- clean Ta(110) surface, surface Ta atom (bonded to 10 Ta, and to Si and Cl of the adsorbate; 0.1 Å above the adsorbate-free surface's top heavy atom; Ta-Ta 2.78 to 3.52 Å, Ta-adsorbate Si 2.47 Å, Ta-adsorbate Cl 2.55 Å; one of 2 alike) beside reacted SiCl4 (split into ClSi (on Ta) and 3 × Cl (on Ta)), 0.81 nm⁻² coverage: r2SCAN on r2SCAN+rVV10 geometries (remark: other products may be lower) Bader charge of Ta (ground state) 0.23 e, Bader charge of Ta (with the core hole, counting its charge) -0.53 e